Simulation summary

* quartz (SiO$_2$) (P3$_2$21), (Al$_\text{Si}$–Sn$_\text{Si}$) defect complex, charge +1, spin 1, about C1 symmetry, nucleus: O with 2 Si at 1.59 to 1.64 Å, 4.72 Å from the atom with the most spin: DD-PBE0 on HSE06 geometries (remark: HSE06, which gave the structure, may spread the hole too far) ¹⁷O A$_{iso}$ -7.36 MHz, ¹⁷O anisotropic HFCC A$_{aniso}$ (A∥ = A$_{iso}$ + 2A_aniso) -5.19 MHz, quadrupolar coupling constant χ of oxygen-17 -5.15 MHz, Voronoi spin population of the atom 0.052 electrons
* zircon-type ZrSiO$_4$, (La$_\text{Zr}$–V$_\text{O}$) defect complex, charge +2, spin 1/2, about C1 symmetry, nucleus: O with 1 Si at 1.65 Å and 2 Zr at 2.12 to 2.88 Å, with the most spin: PBEsol on HSE06 geometries (remark: the defect's images may have set the spin's place) ¹⁷O A$_{iso}$ -30.2 MHz, ¹⁷O anisotropic HFCC A$_{aniso}$ (A∥ = A$_{iso}$ + 2A_aniso) -68.4 MHz, quadrupolar coupling constant χ of oxygen-17 -6.35 MHz, Voronoi spin population of the atom 0.433 electrons